Calculated properties

compound  case  theory  remark  result
non-crystalline In–Ga–Zn oxide with [In]:[Ga]:[Zn] = 10:1:1  Zn atom (bonded to 4 O at 1.98 to 2.15 Å), quenched sample no. 1, free of defects  r²SCAN with semicore states  such values missed their lab check; a learned potential made the glass  ⁶⁷Zn quadrupolar coupling constant C_Q 25.6 MHz
amorphous gallium-zinc oxide (1:5 Ga:Zn)  Zn atom (bonded to 4 O; 2.56 Å from the defect) at interstitial H (charge +1; as a hydroxyl; nearest metals Zn at 2.4 Å, Zn at 2.4 Å, Zn at 2.6 Å, Zn at 2.8 Å and Zn at 2.8 Å)  r2SCAN meta-GGA  such values missed their lab check; a learned potential made the glass; includes a lasting rearrangement of the glass  ⁶⁷Zn quadrupolar coupling constant C_Q -22.1 MHz; EFG tensor asymmetry 0.52
non-crystalline In–Ga–Zn oxide with [In]:[Ga]:[Zn] = 1:3:2  Zn atom (bonded to 5 O at 2.02 to 2.43 Å), quenched sample no. 7, free of defects  LAK on r²SCAN geometries  such values missed their lab check; a learned potential made the glass  ⁶⁷Zn quadrupolar coupling constant C_Q -16.1 MHz
amorphous In-Ga-Zn oxide (In:Ga:Zn = 3:1:2)  Zn atom (bonded to 4 O at 1.94 to 2.03 Å), defect-free, quenched sample 1  r²SCAN with semicore states  such values missed their lab check; a learned potential made the glass  ⁶⁷Zn quadrupolar coupling constant C_Q 12.8 MHz
amorphous indium-zinc oxide (1:3 In:Zn)  Zn atom (bonded to 5 O at 1.94 to 2.22 Å), quenched sample no. 2, free of defects  r²SCAN with semicore states  such values missed their lab check; a learned potential made the glass  ⁶⁷Zn quadrupolar coupling constant C_Q -10.6 MHz
non-crystalline InGaZnO4  Zn atom (bonded to 4 O; 3.78 Å from the defect) at an O vacancy (charge 0; the missing O was bonded to 1 Ga and 3 Zn; nearest metals Zn at 1.7 Å, Zn at 1.8 Å, Ga at 1.8 Å, Zn at 2.6 Å and In at 3.4 Å)  r2SCAN meta-GGA  such values missed their lab check; a learned potential made the glass  ⁶⁷Zn quadrupolar coupling constant C_Q 27.2 MHz; EFG tensor asymmetry 0.65
non-crystalline In–Ga–Zn oxide with [In]:[Ga]:[Zn] = 4:2:3  Zn atom (bonded to 4 O and 1 H; to 5 O without the defect; 1.99 Å from the defect) at an O vacancy holding two H (charge 0; as two H on metals; the missing O was bonded to 3 In and 1 Zn; nearest metals Zn at 2.1 Å, In at 2.2 Å, In at 2.3 Å, In at 2.5 Å and Zn at 3.1 Å)  HSE06 on r²SCAN geometries  such values missed their lab check; a learned potential made the glass  ⁶⁷Zn quadrupolar coupling constant C_Q -22.5 MHz
amorphous Ga-Zn oxide (Ga:Zn = 1:1)  Zn atom (bonded to 4 O; 3.14 Å from the defect) at interstitial H (charge -1; as a hydroxyl; nearest metals Ga at 2.4 Å, Zn at 2.4 Å, Zn at 2.7 Å, Zn at 3.1 Å and Zn at 3.2 Å)  r2SCAN meta-GGA  such values missed their lab check; a learned potential made the glass; metals trap two of the electrons, and in HSE06 such forms are almost never as stable as charge +1; includes a lasting rearrangement of the glass  ⁶⁷Zn quadrupolar coupling constant C_Q -17.8 MHz; EFG tensor asymmetry 0.75
non-crystalline In–Ga–Zn oxide with [In]:[Ga]:[Zn] = 1:1:4  Zn atom (bonded to 4 O; 3.16 Å from the defect) at an O vacancy holding one H (charge +1; as H on metal; the missing O was bonded to 1 Ga and 3 Zn; nearest metals Ga at 1.7 Å, Zn at 1.9 Å, Zn at 2.5 Å, Zn at 2.6 Å and Zn at 3.2 Å)  HSE06 on r²SCAN geometries  such values missed their lab check; a learned potential made the glass; includes a lasting rearrangement of the glass  ⁶⁷Zn quadrupolar coupling constant C_Q 48.1 MHz
non-crystalline In–Ga–Zn oxide with [In]:[Ga]:[Zn] = 4:1:1  Zn atom (bonded to 5 O; 2.33 Å from the defect) at interstitial H (charge +1; as a hydroxyl; nearest metals Zn at 2.3 Å, In at 2.6 Å, Ga at 2.7 Å, In at 2.7 Å and In at 2.9 Å)  LAK on r²SCAN geometries  such values missed their lab check; a learned potential made the glass; includes a lasting rearrangement of the glass  ⁶⁷Zn quadrupolar coupling constant C_Q 9.3 MHz
amorphous indium-zinc oxide (1:5 In:Zn)  Zn atom (bonded to 3 O; to 4 O without the defect; 2.58 Å from the defect) at an O vacancy (charge 0; the missing O was bonded to 1 In and 3 Zn; nearest metals Zn at 1.6 Å, Zn at 1.7 Å, In at 2.2 Å, Zn at 2.6 Å and Zn at 3.1 Å)  r2SCAN meta-GGA  such values missed their lab check; a learned potential made the glass  ⁶⁷Zn quadrupolar coupling constant C_Q 40.6 MHz; EFG tensor asymmetry 0.50
amorphous In-Ga-Zn oxide (In:Ga:Zn = 3:1:1)  Zn atom (bonded to 4 O at 1.91 to 2.03 Å) (the lower in coupling of 2 such), defect-free, quenched sample 1  r2SCAN meta-GGA  such values missed their lab check; a learned potential made the glass  ⁶⁷Zn quadrupolar coupling constant C_Q -21.5 MHz; EFG tensor asymmetry 0.74
non-crystalline In–Ga–Zn oxide with [In]:[Ga]:[Zn] = 2:2:1  Zn atom (bonded to 4 O at 1.93 to 2.11 Å), quenched sample no. 6, free of defects  r²SCAN with semicore states  such values missed their lab check; a learned potential made the glass  ⁶⁷Zn quadrupolar coupling constant C_Q 26.4 MHz
amorphous gallium-zinc oxide (1:2 Ga:Zn)  Zn atom (bonded to 4 O; 2.98 Å from the defect) at an O vacancy holding one H (charge +1; as H on metal; the missing O was bonded to 4 Zn; nearest metals Zn at 1.8 Å, Zn at 2.0 Å, Zn at 2.5 Å, Zn at 3.0 Å and Ga at 3.0 Å)  HSE06 on r²SCAN geometries  such values missed their lab check; a learned potential made the glass  ⁶⁷Zn quadrupolar coupling constant C_Q 23.0 MHz
amorphous In-Ga-Zn oxide (In:Ga:Zn = 1:2:1)  Zn atom (bonded to 4 O at 1.94 to 1.98 Å), defect-free, quenched sample 4  r²SCAN with semicore states  such values missed their lab check; a learned potential made the glass  ⁶⁷Zn quadrupolar coupling constant C_Q 11.0 MHz
amorphous gallium-zinc oxide (2:1 Ga:Zn)  Zn atom (bonded to 4 O; 2.79 Å from the defect) at an O vacancy holding two H (charge 0; as two H on metals; the missing O was bonded to 3 Ga; nearest metals Ga at 1.9 Å, Ga at 2.0 Å, Ga at 2.4 Å, Ga at 3.3 Å and Ga at 3.4 Å)  LAK on r²SCAN geometries  such values missed their lab check; a learned potential made the glass  ⁶⁷Zn quadrupolar coupling constant C_Q -13.9 MHz
non-crystalline In–Ga–Zn oxide with [In]:[Ga]:[Zn] = 5:1:3  Zn atom (bonded to 4 O; 3.39 Å from the defect) at an O vacancy (charge 0; the missing O was bonded to 1 Ga and 2 Zn; nearest metals Ga at 1.6 Å, Zn at 1.7 Å, Zn at 1.7 Å, Zn at 3.0 Å and Zn at 3.2 Å)  HSE06 on r²SCAN geometries  such values missed their lab check; a learned potential made the glass  ⁶⁷Zn quadrupolar coupling constant C_Q 13.8 MHz
non-crystalline In–Ga–Zn oxide with [In]:[Ga]:[Zn] = 2:1:3  Zn atom (bonded to 4 O at 1.90 to 2.02 Å), quenched sample no. 2, free of defects  HSE06 on r²SCAN geometries  such values missed their lab check; a learned potential made the glass  ⁶⁷Zn quadrupolar coupling constant C_Q -23.0 MHz
amorphous In-Ga-Zn oxide (In:Ga:Zn = 1:1:2)  Zn atom (bonded to 4 O; 2.44 Å from the defect) at interstitial H (charge -1; as a hydroxyl; nearest metals Zn at 2.4 Å, Zn at 2.4 Å, Zn at 2.5 Å, Ga at 2.8 Å and In at 3.0 Å)  LAK on r²SCAN geometries  such values missed their lab check; a learned potential made the glass; it may ionize in a larger cell; metals trap two of the electrons, and in HSE06 such forms are almost never as stable as charge +1  ⁶⁷Zn quadrupolar coupling constant C_Q 30.1 MHz
non-crystalline In–Ga–Zn oxide with [In]:[Ga]:[Zn] = 2:1:2  Zn atom (bonded to 5 O; 3.87 Å from the defect) at an O vacancy (charge 0; the missing O was bonded to 2 In and 2 Zn; nearest metals In at 2.0 Å, In at 2.2 Å, Zn at 2.6 Å, Zn at 3.1 Å and In at 3.7 Å)  LAK on r²SCAN geometries  such values missed their lab check; a learned potential made the glass; it may ionize in a larger cell  ⁶⁷Zn quadrupolar coupling constant C_Q 21.6 MHz
amorphous In-Zn oxide (In:Zn = 5:1)  Zn atom (bonded to 4 O; 3.36 Å from the defect) at an O vacancy holding two H (charge +2; as one H on metal and a hydroxyl; the missing O was bonded to 3 In; nearest metals In at 2.1 Å, In at 2.1 Å, In at 2.3 Å, In at 3.4 Å and In at 3.6 Å)  r2SCAN meta-GGA  such values missed their lab check; a learned potential made the glass; includes a lasting rearrangement of the glass  ⁶⁷Zn quadrupolar coupling constant C_Q 13.0 MHz; EFG tensor asymmetry 0.37
amorphous gallium-zinc oxide (5:1 Ga:Zn)  Zn atom (bonded to 4 O; 3.85 Å from the defect) at interstitial H (charge -1; as a hydroxyl; nearest metals Zn at 2.4 Å, Ga at 2.4 Å, Ga at 2.9 Å, Ga at 3.1 Å and Ga at 3.6 Å)  LAK on r²SCAN geometries  such values missed their lab check; a learned potential made the glass; metals trap two of the electrons, and in HSE06 such forms are almost never as stable as charge +1; includes a lasting rearrangement of the glass  ⁶⁷Zn quadrupolar coupling constant C_Q -20.2 MHz
non-crystalline In–Ga–Zn oxide with [In]:[Ga]:[Zn] = 2:1:1  Zn atom (bonded to 5 O at 1.85 to 2.49 Å), quenched sample no. 7, free of defects  LAK on r²SCAN geometries  such values missed their lab check; a learned potential made the glass  ⁶⁷Zn quadrupolar coupling constant C_Q -36.4 MHz